alpha-alumina in R-3c, Cl at the O position | r2SCAN with HSE06 band edges (remark: a further charge may be stable; this method missed its lab check) | highest stable charge: 1 e | lowest stable charge: 0.00 e
B20 ruthenium monosilicide, Cr at an interstitial site | r2SCAN with HSE06 band edges (remark: a lower state may be missing; a charge may not be stable; a further charge may be stable; this method missed its lab check) | highest stable charge: 4 e
zircon-type hafnium silicate, B at the Si position | HSE06 (remark: not checked against measurements) | highest stable charge: 2 e | lowest stable charge: -1 e
alpha-AlF3 in R-3c, Co on Al's site | HSE06 (remark: a further charge may be stable; this method missed its lab check) | highest stable charge: 1 e | lowest stable charge: -1 e
zinc-blende GaSb in F-43m, W on Ga's site | HSE06 | highest stable charge: 1 e
zinc blende gallium arsenide, Pd at the Ga position | r2SCAN with HSE06 band edges (remark: a lower state may be missing; a further charge may be stable) | highest stable charge: 0.00 e
cubic ordered In0.75Al0.25As in P-43m, Co at an interstitial site, ordered alloy | DD-RSH-CAM (remark: a lower state may be missing; a further charge may be stable; this method missed its lab check) | highest stable charge: 2 e | lowest stable charge: 0.00 e
monoclinic hafnium oxide in P2_1/c, Y at the Hf position | DD-RSH-CAM (remark: this method missed its lab check) | highest stable charge: 1 e | lowest stable charge: -1 e
monoclinic ordered In0.125Al0.875N in Cm, Sb at the Al position, alloy with ordered site occupancy, 2a crystallographic site with 4 adjacent nitrogen atoms, 1.91 Å away on average | DD-RSH-CAM | highest stable charge: 2 e
cubic aluminum phosphide, As at an interstitial site | DD-RSH-CAM (remark: a lower state may be missing; the guest may have taken a host atom's site; this method missed its lab check) | highest stable charge: 3 e
α-tin monoxide, Na at the Sn position | DD-RSH-CAM (remark: this method missed its lab check) | highest stable charge: 0.00 e | lowest stable charge: -1 e
MgO in Fm-3m, Li on Mg's site | DD-RSH-CAM (remark: a lower state may be missing; the carriers may be the host's own; a charge may not be stable; a further charge may be stable; this method missed its lab check) | highest stable charge: 1 e
2H-aluminum nitride, Hf at the Al position | HSE06 (remark: a lower state may be missing; a further charge may be stable; this method missed its lab check) | highest stable charge: 1 e
cubic BN (boron nitride) in F-43m, H at the N position | DD-RSH-CAM | highest stable charge: 2 e | lowest stable charge: -2 e
3C-silicon carbide in F-43m, Fe at the Si position | DD-RSH-CAM (remark: a charge may not be stable; this method missed its lab check) | highest stable charge: 2 e
2H-tungsten disulfide in P6_3/mmc, Ag at an interstitial site | HSE06 (remark: a lower state may be missing; a further charge may be stable; this method missed its lab check) | highest stable charge: 1 e | lowest stable charge: 0.00 e